First-principles data

crystal, system, theory, remark, segregation energy from a substitutional site in bulk NiSi2 (negative if bound) (most stable site) [eV]
S substituting for Ni at the coincidence interface of Si-terminated NiSi2(111) with O-terminated α-quartz SiO2(0001), "one solute atom per 0.88 nm², matched at 7:4 surface cells, rotated by 19.1°, SiO2 strained by 2.4% and 2.4%", r²SCAN, "not checked against measurements; an idealized interface, with no sites tried inside the SiO2; the partner has distorted; may depend strongly on the coverage; the solute relaxes over 1 Å off that site", -4.68